First-principles data

formula; space group; system; theory; remark; result
hydroxylated anatase TiO2(001) slab with 4.7 terminally bound OH per nm² of surface; -; Cl atom (bonded to Mo) of intact adsorbed MoO2Cl2, coverage 0.78 per nm²; PBEsol ΔSCF on r²SCAN+rVV10 geometries; "not checked against measurements; the real surface's full reconstruction is left out"; core-level Cl 2p3/2 binding-energy shift (relative to Cl bonded to Mo in gaseous MoO2Cl2) -1.65 eV
bare α-Al2O3(0001); -; "C atom (in C11H10Co2O5; bonded to 2 C and 2 Co) of the adsorbed product of the step CCTBA → CO* + C11H10Co2O5* (CCTBA dissociates at its Co-C bond), coverage 0.73 per nm²"; PBEsol ΔSCF on r²SCAN+rVV10 geometries; "its lab check passed, but had no case like this; the product may have lower forms"; core-level C 1s binding energy (from the vacuum level of the adsorbate-free surface, calibrated to one measured line) 289.87 eV
near-interface oxygen vacancy in a-Y2O3/a-SiO2; -; 4.3 Å into the amorphous Y2O3 from interface 1, at a site bonded to 3 Y, Fermi level at the VBM of amorphous Y2O3, against O2 molecules; HISS; "one site in one model; a lower structure may be missing; not checked against measurements"; formation energy (charge +2) -2.49 eV
the aqueous oxidation of the Ge-Ge bond of Ge(OH)2F-GeH3 (a cluster model of germanium) by H2O2; -; 3 further explicit waters, etchant at 1 mol/L, multistep oxidation; LC-ωPBE-D3(BJ)/SMD//B3LYP-D4; this method missed its lab check; "Gibbs energy of the reactant complex relative to the separated reactants (25 °C) 26.5 kJ/mol; Gibbs energy of the intermediate relative to the separated reactants (adduct, 25 °C) 51.1 kJ/mol; Gibbs energy of the second transition state relative to the separated reactants (Ge-O forms, Ge-Ge breaks, O-O breaks and H transfer, 25 °C) 139.3 kJ/mol; Gibbs energy of the product complex relative to the separated reactants (25 °C) -337.8 kJ/mol"
Sb substituting for Si at the coincidence interface of Si-terminated CoSi2(111) with Ta-terminated WC-type TaN(0001); -; one solute atom per 0.86 nm², matched at 7:12 surface cells, rotated by 10.9°, TaN strained by -2.2% and -2.2%; PBEsol; "not checked against measurements; an idealized interface, with no sites tried inside the TaN"; segregation energy from a substitutional site in bulk CoSi2 (negative if bound) (most stable site) -0.27 eV
wurtzite GaN with 8.33% Sr and 8.33% Hf on the cation sublattice; -; stress-free, one quasi-random Ga40Sr4Hf4N48 cell; PBEsol; the same calculation in r2SCAN+rVV10 missed its lab check; "optical permittivity perpendicular to c 6.31; optical permittivity along c 6.54"
freestanding monolayer h-BN; -; one impact of a neutral 35 eV Ar atom, incident along the normal, aimed at a point 0.1 Å from the highest B atom, on a line that passes 0.10 Å from B at the top and 1.38 Å from N at the top, slab at 0 K, at the moment of the greatest force on the projectile; RPBE on r²SCAN geometries; "not checked against measurements; one trajectory, not a mean"; potential energy (relative to the slab at rest and the projectile far away) 17.73 eV
HfSiO4; I41/amd; Ni migration by the interstitial mechanism, path: the lowest for long-range travel along one line, charge 0; PBEsol; not checked against measurements; "lowest principal value of the saddle's elastic dipole less the ground state's orientation average (positive if it expands the crystal) -2.0 eV; middle principal value of the saddle's elastic dipole less the ground state's orientation average (positive if it expands the crystal) -1.2 eV; highest principal value of the saddle's elastic dipole less the ground state's orientation average (positive if it expands the crystal) 2.5 eV"
MgSiO3 glass; -; reaction Si-O + H2 → Si-H + H-O of one molecule with one Si-O bond, at one 1.63 Å bond picked as typical, with the attacked Si bonded to 4 O, and the leaving O to 1 Si and 2 Mg at angles of 117° and 125° to the bond; PBE0-D3(BJ) on r²SCAN+rVV10 geometries; "barely checked against measurements; a learned potential made the glass; other bonds change too; probably about 0.2 eV too low, to judge by coupled cluster on molecules; the search is unsure in glasses with a metal; the highest of 3 saddles; a higher saddle may lie on the way"; transition-state energy (relative to the free gas and the empty glass) 2.38 eV
near-interface oxygen vacancy in a-ZrO2/a-SiO2; -; 0.3 Å into the amorphous SiO2 from interface 2, at a site bonded to 1 Si + 2 Zr; HSE06; "one site in one model; a metastable level; this method missed its lab check"; "transition level above valence band of amorphous ZrO2 (+1/0) 3.11 eV; transition level below conduction band of amorphous ZrO2 (+1/0) 1.95 eV; transition level above valence band of amorphous SiO2 (+1/0) 3.57 eV; transition level below conduction band of amorphous SiO2 (+1/0) 3.90 eV"
amorphous In-Zn oxide (In:Zn = 5:1); -; "O atom (bonded to 2 In and 2 Zn; 3.55 Å from the defect) at an O vacancy holding two H (charge +2; as one H on metal and a hydroxyl; the missing O was bonded to 3 In; nearest metals In at 2.0 Å, In at 2.1 Å, In at 2.3 Å, Zn at 3.4 Å and In at 3.6 Å)"; LAK on r²SCAN geometries; "such values missed their lab check; a learned potential made the glass"; quadrupole coupling C_Q of ¹⁷O 2.66 MHz
the reaction CO* → C* + O* on Al-terminated γ-TiAl(110) precovered with 17.5 Al per nm²; -; 1.37 nm² cell; RPBE//rev-vdW-DF2; -; "activation barrier from the adsorbed reactant 0.12 eV; reverse activation barrier from the separately adsorbed products 1.82 eV; energy of the transition state relative to the gas-phase reactant 0.21 eV; energy of the transition state less that on the clean surface, both relative to the gas 0.60 eV"
interstitial H near the interfaces of the ZrO2/SiO2/Si(001) structure; -; 1.6 Å into the amorphous ZrO2 from interface 3, the second interface of SiO2 with ZrO2, bonded to 1 O at charge +1, bonded to 2 Zr at charge -1, Fermi level at the VBM of Si, against H2 molecules; HSE06; "one site in one model; its depth differs with its charge; not checked against measurements"; formation energy (charge -1) 1.37 eV
MgZnSe2; P-4m2; interstitial As, an ordered alloy; DD-RSH-CAM; "a lower state may be missing; the guest may have taken a host atom's site; a charge may not be stable; this method missed its lab check"; "transition level above valence band (+3/+2) 0.90 eV; transition level below conduction band (+3/+2) 2.85 eV; transition level above valence band (+2/+1) 1.02 eV; transition level below conduction band (+2/+1) 2.74 eV"
additional tantalum atom in the amorphous W39Si23N38 matrix; -; relaxed from the largest voids, mean over sites; r²SCAN; a learned potential made the glass; "Bader charge of Ta (at the easiest hop's saddle) 1.87 e; Bader volume of Ta (at the easiest hop's saddle) 13.0 Å³; magnetic moment of Ta (at the easiest hop's saddle) 0 μB; distance from Ta to its nearest atom (at the easiest hop's saddle) 2.05 Å"
a-InGaZnO (In:Ga:Zn = 1:1:2); -; "O atom (bonded to 1 In, 1 Ga and 2 Zn; to 1 In, 1 Ga and 1 Zn without the defect; 2.80 Å from the defect) at interstitial H (charge +1; as a hydroxyl; nearest metals Zn at 2.4 Å, Zn at 2.4 Å, Zn at 2.5 Å, In at 2.7 Å and Zn at 2.8 Å)"; HSE06 on r²SCAN geometries; "such values missed their lab check; a learned potential made the glass; includes a lasting rearrangement of the glass"; quadrupole coupling C_Q of ¹⁷O 2.14 MHz